First-principles data

Calculations on EtSH adsorbed on bare Mo(110) (coverage 0.89 per nm², intact) with r2SCAN+rVV10 (remark: this method missed its lab check; at best metastable, as a reacted form is lower in r2SCAN+rVV10) yield an adsorption energy (negative if bound) of -1.92 eV.
With HSE06-D3//r2SCAN+rVV10, we obtain for MeSH adsorbed on α-cristobalite SiO2(101) with 4.9 single silanols per nm² (undissociated, 0.61 molecules/nm²) (remark: the same calculation in r2SCAN+rVV10 missed its lab check) an adsorption energy (negative if bound) of -0.59 eV.
With RPBE-D3//r2SCAN+rVV10, we obtain for ZnMe2 adsorbed on bare anatase TiO2(101) (coverage 0.86 per nm², intact) (remark: not checked against measurements) an adsorption energy (negative if bound) of -0.59 eV.
With rev-vdW-DF2//r2SCAN+rVV10, we obtain for TiCl4 adsorbed on Si0.5Ge0.5(100), with OH on each dimer's Si and H on its Ge, on alternate sides of the row (coverage 0.82 per nm², intact) (remark: not checked against measurements; one random arrangement of the alloy) an adsorption energy (negative if bound) of -0.76 eV.